Within DFT (r2SCAN), GdAcV2O8 [I-4m2] is found to have a net magnetization of 0.45 T.

F8 Li2 Pu1 Y1 [I-4] was studied in DFT (r2SCAN), where its net magnetization equals 0.39 T.

Ag1 Sr3 [Cmcm] was studied in DFT (r2SCAN), where its net magnetization equals 0.009 T and its DOS spin polarization at E_F equals 4 %.

vanadium(IV) carbonate [P2_1/c] was studied in r2SCAN+U, where its net magnetization equals 0.12 T.

Ga1 Ni14 Rh1 [Amm2] was studied in DFT (r2SCAN), where its net magnetization equals 0.67 T and its DOS spin polarization at E_F equals -67 %.

Within r2SCAN+rVV10, Cs2 Pu1 S3 [P2_1/m] is found to have a net magnetization of 0.24 T.

Ca5 O1 Sn3 [I4/mcm] was studied in DFT (r2SCAN), where its net magnetization equals 0.019 T and its DOS spin polarization at E_F equals 28 %.

C30H24Mo4N6Ni2O14 [P-1] was studied in r2SCAN+rVV10, where its net magnetization equals 0.056 T.

MnPd2Cu [Fm-3m] was studied in DFT (r2SCAN), where its net magnetization equals 0.96 T and its DOS spin polarization at E_F equals -10 %.

Ag2 Ba6 Zn1 [Immm] was studied in DFT (r2SCAN), where its net magnetization equals 0.004 T and its DOS spin polarization at E_F equals -27 %.

Within DFT (r2SCAN), Cs2KPa2O7 [I4/mmm] is found to have a net magnetization of 0.039 T and a DOS spin polarization at E_F of -40 %.

Na3CeTi2Se6 [C2/m] was studied in DFT (r2SCAN), where its net magnetization equals 0.12 T and its DOS spin polarization at E_F equals 100 %.

In3 La2 Zn1 [Cm] was studied in DFT (r2SCAN), where its net magnetization equals 0.076 T and its DOS spin polarization at E_F equals 22 %.

Ba2 In1 Np1 S6 [P2_1/c] was studied in r2SCAN+rVV10, where its net magnetization equals 0.090 T.

Within DFT (r2SCAN), B4 Cr1 Ti1 [Immm] is found to have a net magnetization of 0.44 T and a DOS spin polarization at E_F of 12 %.

Br6 Np1 Rb1 Sr1 [P-31c] was studied in r2SCAN+rVV10, where its net magnetization equals 0.13 T.

Nb1 Pt9 V2 [P4/mmm] was studied in DFT (r2SCAN), where its net magnetization equals 0.23 T and its DOS spin polarization at E_F equals 58 %.

Ir1 Ni8 S8 [Fm-3m] was studied in DFT (r2SCAN), where its net magnetization equals 0.17 T and its DOS spin polarization at E_F equals 51 %.

Within r2SCAN+U+rVV10, Br6 Na1 Ti1 Tl2 [P-1] is found to have a net magnetization of 0.039 T.

Ni1 Pd3 [Pmm2] was studied in DFT (r2SCAN), where its net magnetization equals 0.39 T and its DOS spin polarization at E_F equals -72 %.

Mo2 O8 Pa1 Sr1 [I-4] was studied in r2SCAN+U, where its net magnetization equals 0.22 T.

Within DFT (r2SCAN), Ag1 Ba6 Rh1 [R-3] is found to have a net magnetization of 0.016 T and a DOS spin polarization at E_F of -20 %.

Within r2SCAN+rVV10, C28H24CoN6O8 [P-1] is found to have a net magnetization of 0.052 T.

Within DFT (r2SCAN), Al4 Ga2 Sr3 [P-6m2] is found to have a net magnetization of 0.004 T and a DOS spin polarization at E_F of 13 %.